Computed values

With PET-OMat-S+D3(BJ) (machine-learned potential), we obtain for CoNa2O4Sr in I-4 a bulk modulus B_0 of 72 GPa.
Calculations on MgLaZnIn2 in I-4m2 with DFT (PBEsol) yield a bulk modulus B_0 of 59 GPa.
Calculations on BaAcO2I in I4mm with DFT (PBEsol) yield a bulk modulus B_0 of 35 GPa.
With r2SCAN meta-GGA, we obtain for MoAl in P4/nmm a bulk modulus B_0 of 177 GPa.
Calculations on AsLaNRu in P4/nmm with DFT (PBEsol) yield a bulk modulus B_0 of 155 GPa.
With DFT (PBEsol), we obtain for L12 MnNi3 a bulk modulus B_0 of 202 GPa.
Calculations on AlBGaSb3 in Imm2 with r2SCAN meta-GGA yield a bulk modulus B_0 of 65 GPa.
Calculations on Cl6GeLi2Pb in R3 with PET-OMAD-S (machine-learned potential) yield a bulk modulus B_0 of 18 GPa.